Simulation summary

TlWF7 (R3) was studied in r2SCAN+rVV10, where its net moment equals 0.00 μB per atom.